Computed values

Within PBEsol on r2SCAN geometries, Bi solute in cubic platinum dialuminide (Fm-3m, cubic) (chemical-potential range limited by precipitation of the pure elements or by vacancies forming spontaneously, without other compounds as competing phases) (remark: the same calculation in r2SCAN missed its lab check) is found to have an equilibrium E_a for Al-vacancy-assisted diffusion from the ground-state site, Pt-rich of 1.67 eV and an activation energy for Al-vacancy-mediated diffusion at equilibrium under Al-rich conditions, referenced to the most stable site of 4.22 eV.
An O atom (bonded to 1 Ga and 2 Zn; 2.62 Å from the defect) at an O vacancy with one H 4.2 Å away (charge -1; as H on metal; the missing O was bonded to 1 Ga and 3 Zn; the metals nearest to the vacant site are Zn at 1.4 Å, Zn at 1.4 Å, Zn at 1.6 Å, Zn at 3.4 Å and Zn at 3.4 Å) in non-crystalline In–Ga–Zn oxide with [In]:[Ga]:[Zn] = 1:3:6 was studied in r²SCAN (remark: not checked against measurements; a learned potential made the glass; metals trap two of the electrons, and in HSE06 such forms are almost never as stable as charge +1; without the cell's charged background, about 0.2 eV higher per unit of positive charge; with the core hole its sign may differ), where its O 1s BE shift (initial state only) vs. mean O BE of the defect-free film equals -0.25 eV and its change in the atom's initial-state O 1s binding energy on introducing the defect equals -0.17 eV.
The band of the antisymmetric C-H stretch of CH3 bonded to C (the lower in wavenumber of 2 such; 4 modes per cell) at the reacting site after the step Si-H* + Ir(acac)3 → Si-Ir(acac)2* + Hacac on H-saturated Si(100)-2×1 (two H per dimer, one on each Si) (lateral cell size 1.2 nm²) was studied in rev-vdW-DF2 (remark: not checked against measurements; the product may have lower forms), where its absolute IR intensity A per cell (E-field perpendicular to the surface) equals 8.6 km/mol.
The ligand transfer O* + GeF4 → O-GeF3* + F*, which hands F to a top Hf atom (originally bonded to 6 O) on clean (-111)-oriented slab of monoclinic HfO2 (lateral cell area of 1.31 nm²) was studied in rev-vdW-DF2//r2SCAN+rVV10 (remark: not checked against measurements; a higher saddle may lie on the way; the saddle covers only a later part of the step; the saddle covers only part of the step), where its reverse activation barrier, E_a,rev equals 0.00 eV.
One impact of a neutral 80 eV Ar atom on (0001) surface of graphite (normal incidence, aimed 0.1 Å from the center of the widest gap in the top layer, impact parameters 1.32 and 1.36 Å to two top-layer C atoms, slab temperature 0 K, depth measured from the topmost host atom (negative above it)) was studied in r2SCAN molecular dynamics (remark: one trajectory, not a mean), where its projectile kinetic energy at 20.2 fs equals 23.24 eV, its projectile kinetic energy at 26.8 fs equals 17.86 eV, its projectile kinetic energy at 149 fs equals 1.72 eV, its projectile kinetic energy at 324 fs equals 1.45 eV, its projectile kinetic energy at 506.3 fs equals 0.63 eV and its projectile kinetic energy at 699.1 fs equals 0.82 eV.
The Cl adatom on the (111) surface of cubic aluminum (Fm-3m, cubic) (unreconstructed stepped (332) surface with 13.1 Å wide terraces separated by close-packed, {111}-microfaceted B steps, one Cl every 8.5 Å along the step direction) was studied in PBEsol (remark: the same calculation in r2SCAN+rVV10 missed its lab check), where its E_terrace − E_step (total energies at the most stable site of each kind, positive if the step is preferred) equals 0.36 eV, its change in step energy per unit length on moving Cl from the terrace to the step equals -43 meV/Å, its base-10 logarithm of the occupation of the most favourable step site relative to the most favourable terrace site (dilute Boltzmann approximation, 25 °C) equals 6.2, its base-10 logarithm of the occupation of the most favourable step site relative to the most favourable terrace site (dilute Boltzmann approximation, 200 °C) equals 3.9 and its base-10 logarithm of the occupation of the most favourable step site relative to the most favourable terrace site (dilute Boltzmann approximation, 400 °C) equals 2.7.
Within harmonic transition-state theory on rev-vdW-DF2, the reaction Ir(MeCp)(cod)* → Ir(cyclo[CCH2CH2CHCHCH2CH2CH])(MeCp)* + H* on Ir(111) precovered with 3.7 N per nm² (1.61 nm² cell, cod: 1,5-cyclooctadiene) (remark: this method missed its lab check on clean surfaces' barriers; any barrier to entering the layer is left out) is found to have a log10(reaction probability per collision from the gas) at 300 °C, site blocking by the layer ignored of 0.0.
Within HSE06 ΔSCF on r2SCAN geometries, a substitutional cadmium impurity at the indium site neighboring a vacancy on the phosphorus sublattice in ZB indium phosphide (charge +2, atom: In with 3 P at 2.49 to 2.50 Å, 3.1 Å from the defect) (remark: such values missed their lab check, which had only other elements; one k-point can split like atoms by about 0.3 eV) is found to have an In 3d binding energy shift with respect to the pristine bulk of 1.14 eV.
Within PBEsol, wurtzite Al0.75Sc0.25N alloyed with Be at 2.08% of the metal sites and O at 2.08% of the non-metal sites (cell relaxed to zero stress, single Al35Sc12BeN47O SQS, all units switched together via the layered hexagonal phase) (remark: the same calculation in r2SCAN+rVV10 missed its lab check; real films switch at far lower fields) is found to have an intrinsic switching field from the maximum slope of the energy path, forward of 13.4 MV/cm and an intrinsic switching field from the maximum slope of the energy path, backward of 12.9 MV/cm.
the cleavage of the Ge–O bond by aqueous HF2⁻ in the Ge(SiH3)3-OH cluster model of SiGe (extra explicit waters: 3, etchant: 1 M, mechanism: associative) was studied in B3LYP-D4/C-PCM (remark: this method missed its lab check), where its ΔG at 25 °C from the lower to the upper of the two points defining the ωB97M-V barrier equals 48.1 kJ/mol.
the aqueous cleavage of the Ge-Si bond of Ge(OH)2-Si on an edge of a ten-atom cage cut from silicon and capped with H, as on a (100) face, with Si elsewhere (a cluster model of SiGe) by HF (3 further explicit waters, etchant at 1 mol/L, associative path) was studied in PBE0-D3(BJ)/SMD//B3LYP-D4 (remark: this method missed its lab check; no saddle was found, so a constrained structure stands in for it), where its ΔG‡(TS2) with respect to the separated reactants for Ge–Si bond scission at 25 °C equals 128.7 kJ/mol.
A substitutional zinc impurity at the copper site neighboring a substitutional zinc impurity at the copper site in cubic cuprous oxide (Pn-3m, cubic) (most stable geometry for each charge state) was studied in DD-r2SCAN (remark: not checked against measurements), where its charge-state +1 relaxation volume, Fermi level pinned to the valence band edge equals 4.6 Å3 and its trace of the relaxation volume tensor for q = +1, E_F at the CBM equals 7.9 Å3.
An O atom (bonded to 1 In and 2 Ga; 3.11 Å from the defect) at interstitial H (charge +1; as a hydroxyl; nearest metals Ga at 2.4 Å, Zn at 2.6 Å, Zn at 2.7 Å, In at 2.7 Å and Ga at 3.0 Å) in amorphous In-Ga-Zn oxide (In:Ga:Zn = 2:1:3) was studied in LAK on r2SCAN geometries (remark: such values missed their lab check; a learned potential made the glass), where its ¹⁷O C_Q equals 4.60 MHz.
Within HSE06, a substitutional manganese impurity at the gallium site neighboring an interstitial hydrogen atom in wurtzite gallium nitride (charge 0, spin 5/2, about C3v symmetry, nucleus: Ga with 4 N at 1.93 to 1.95 Å, 3.85 Å from the atom with the most spin, mean of 3 alike) (remark: the isotropic part lacks core polarization) is found to have a ⁶⁹Ga isotropic hyperfine coupling of -0.85 MHz and an axial hyperfine coupling constant b of ⁶⁹Ga (with A∥ = a + 2b) of 0.28 MHz.
Within r2SCAN ΔSCF on r2SCAN+rVV10 geometries, an N atom (in C9H17HfN2O3; bonded to 2 C and Hf; accepting an H bond from O; one of 2 alike) of the adsorbed product of the step O-Hf(C5H5)(NMe2)2* + O3 → O-Hf(NMe2)2(C5H5O3)* (earlier: HfCp(NMe2)3 binds at O-H and loses NMe2 as HNMe2) on α-cristobalite SiO2(101) surface with 4.9 single silanol groups per nm² (surface coverage 0.61 nm⁻²) (remark: not checked against measurements; the product may have lower forms) is found to have a core-level N 1s binding-energy shift relative to N bonded to 2 C and Hf in gaseous HfCp(NMe2)3, a mean over 3 such atoms of 0.61 eV, an initial-state N 1s chemical shift relative to N bonded to 2 C and Hf in gaseous HfCp(NMe2)3, averaged over 3 such sites of 1.11 eV and a ΔBE_FS(N 1s) vs. N bonded to 2 C and Hf in gas-phase CpHf(NMe2)3, averaged over 3 such atoms of -0.50 eV.
Within PBEsol on r2SCAN geometries, the recoil ejection of WF from the surface of F/W(110) at a coverage of 4.7 atoms/nm² (whole WF group kicked away from the surface along its normal, ligands shared with neighbours included, 10 W-W, 1 W-F and 1 F-W surface bonds, W 1.52 Å below the topmost atom, 0.85 nm² slab cell at 0 K) (remark: the same calculation in r2SCAN missed its lab check on differences between elements' cohesive energies) is found to have an energy required to fully detach neutral WF without re-optimisation of either fragment of 10.99 eV.
Within ωB97M-V/SMD//B3LYP-D4, the breaking of the Si-N bond in a cluster model of SiBN, SiF3-NHBH2, by HF with H3O⁺ participation in the aqueous phase (3 additional explicit water molecules, 1 M preassociated etchant, associative pathway) (remark: this method missed its lab check) is found to have a relative electronic energy of the pre-reactive complex (separated reactants set to zero) of -24.5 kJ/mol, an electronic energy ΔE of transition state 1 (hydrogen transfer and Si–F bond formation) referenced to the free reactants of -25.9 kJ/mol, an electronic energy change from the separated reactants to the first intermediate (adduct) of -50.4 kJ/mol, a ΔE_elec of the H-transfer transition state TS2 vs. separated reactants of -11.5 kJ/mol, a ΔE_el(separated reactants → adduct IM2) of -54.3 kJ/mol and an electronic energy change from the separated reactants to transition state 3 (Si-N bond dissociation) of -50.2 kJ/mol.
Within HSE06 on r2SCAN+rVV10 geometries, the polar Pca2₁ phase of ZrO2 with 12.5 cat.% Gd and compensating vacancies on 3.12% of O sites (epitaxial constraint: polar phase (111), biaxial strain 0%, orientation of lowest energy for this phase, 1 SQS, Zr28Gd4O62) (remark: not checked against measurements; a more distorted form of the stress-free polar phase is lower; 4f levels left out) is found to have a top of the occupied states relative to that of the polar orthorhombic Pca2_1 film, anion-aligned of 0.00 eV and a ΔE_CBM vs polar Pca21 film (anion alignment) of 0.00 eV.
Within ωB97M-V//ωB97X-D3(BJ), the gas-phase dissociation CoF(iPr-amd)⁻ → Co(iPr-amd) + F⁻ (iPr-amd: N,N'-diisopropylacetamidinato) (remark: not checked against measurements) is found to have a D(0 K) of 3.03 eV.
Within harmonic transition-state theory on rev-vdW-DF2, NH3* → NH2* + H* on Mo(321) precovered with 9.0 CO/nm² (simulation cell of 1.11 nm² in the surface plane) (remark: this method missed its lab check on clean surfaces' barriers; the layer has a lower arrangement that the search missed; the search may have missed a lower arrangement of the layer; any barrier to entering the layer is left out) is found to have a log10(reaction probability per collision from the gas) at 300 °C, site blocking by the layer ignored of -1.2.
the Zn_In-H complex near the amorphous Al2O3/bixbyite In2O3(001) interface (in the bixbyite In2O3 region, d = 3.9 Å from interface 1) was studied in TASK (remark: one site in one model; one charge is only metastable; its depth differs with its charge; the same calculation in HSE06 missed its lab check), where its E_V-referenced ε(+1/0) of bixbyite In2O3 equals -0.53 eV.
the aqueous cleavage of the Si-O bond of SiH(SiH3)2-OH (a cluster model of silicon) by acid hydrolysis with H3O⁺ (extra explicit waters: 3, etchant: 1 M, mechanism: associative) was studied in PBE0-D3(BJ)/SMD//B3LYP-D4 (remark: this method missed its lab check; probably too high, as the hydronium must stay beside the bond), where its Gibbs free energy barrier at 25 °C (largest rise from the reactants or any preceding minimum) equals 56.0 kJ/mol and its log₁₀(k_TST/s⁻¹) per bond (25 °C, [etchant] = 1 M) equals 3.0.
An O atom (bonded to 2 Ga and 1 Zn; 2.99 Å from the defect) at an O vacancy holding two H (charge 0; as two H on metals; the missing O was bonded to 1 In, 1 Ga and 1 Zn; nearest metals Ga at 1.7 Å, Zn at 2.0 Å, In at 2.6 Å, Zn at 3.0 Å and In at 3.6 Å) in a-InGaZnO4 at a low density of 5.24 g/cm³ was studied in r²SCAN (remark: not checked against measurements; a learned potential made the glass; includes a lasting rearrangement of the glass; with the core hole its sign may differ), where its O 1s BE shift (initial state only) vs. mean O BE of the defect-free film equals -0.16 eV and its change in the atom's initial-state O 1s binding energy on introducing the defect equals -0.11 eV.
Within harmonic transition-state theory on rev-vdW-DF2, adsorbed NH reacting with adsorbed O to give adsorbed OH and adsorbed N on Si-terminated HfSi(210) (axes b < c < a) (remark: this method missed its lab check on barriers) is found to have a log10 of the forward rate constant in s⁻¹ at 200 °C, per site at unit coverages of -5.1, a log10 of the forward rate constant in s⁻¹ at 300 °C, per site at unit coverages of -1.9, a log10 of the forward rate constant in s⁻¹ at 400 °C, per site at unit coverages of 0.3 and a log10(k_rev/s⁻¹) at 300 °C, per site at unit coverages of 6.4.